crystal & symmetry & functional & density of states within about 0.4 eV of the Fermi energy [states/eV per atom] & spin polarisation in the vicinity of the Fermi level [%] & maximum site-projected spin moment [μ_B] \\
\hline
hexagonal Fe$_5$Gd & P6/mmm & DFT (PBEsol) & 0.999 & -1.25 & 7.138 \\